Computed values

AgCu7 (space group P-6m2, no. 187)
functional: optB88-vdW
formation energy: 0.07 eV per atom

ordered Sr0.5Ca2.5Sn5 (space group Amm2, no. 38)
functional: SevenNet-0 (machine-learned potential)
formation energy: -0.56 eV per atom

BeMn5Te6 (space group Cm, no. 8)
functional: r2SCAN meta-GGA
remark: not the ground state
formation energy: -0.52 eV per atom

La2CoGe2 (space group C2/m)
functional: BEEF-vdW
remark: doubtful: it includes the strain energy of another functional's geometry
formation energy: -0.65 eV per atom